First-principles data

| formula | space group | system | theory | result |
|---|---|---|---|---|
| NiAuTe4 | P2/m | - | DFT (LDA) | near-Fermi-level density of states (DOS, window half-width ≈ 0.4 eV) 0.528 states/eV per atom |
| IrCo | I41/amd | (001) surface, 5.6 Å film | PBEsol+DMFT | maximum long-time d-shell magnetic moment in the paramagnetic phase 0.805 μ_B; instantaneous d-shell moment (maximum over sites) 1.669 μ_B; quasiparticle mass enhancement 1/Z 1.772 |
| VO | P4/nmm | (100) surface, 9.8 Å film | DFT (r2SCAN) | mean nearest-neighbour distance 1.960 Å; distance between the top and bottom atomic planes of the slab 8.852 Å; shortest nearest-neighbor distance 1.883 Å |
| WTi3O8 | Immm | - | hybrid DFT (HSE06) | near-Fermi-level density of states (DOS, window half-width ≈ 0.4 eV) 0.154 states/eV per atom; spin polarisation near the Fermi level 94.63 %; maximum local spin moment 0.696 μ_B |
| Ti$_8$In | I4/mmm | (001) surface, d$_{slab}$ = 7.8 Å | hybrid DFT (HSE06) | calculated bandgap 0.0 eV |
| Sc$_3$FeSi$_3$ | C2/m | Ti-on-Sc substitution (Ti$_{Sc}$) (10-fold site), 1 in every 18 substituted | DFT-PBEsol | near-Fermi-level density of states (DOS, window half-width ≈ 0.4 eV) 0.654 states/eV per atom |
| TaPd$_2$Cu | P4/mmm | (110) surface, d$_{slab}$ = 10.0 Å | DFT-PBEsol | near-Fermi-level density of states (DOS, window half-width ≈ 0.2 eV) 0.648 states/eV per atom |
| Ti$_3$VCN$_3$ | R3m | B-on-N substitution (B$_{N}$) (site 2 of 3), 1 in every 12 substituted | DFT (r2SCAN) | near-Fermi-level density of states (DOS, window half-width ≈ 0.4 eV) 0.408 states/eV per atom |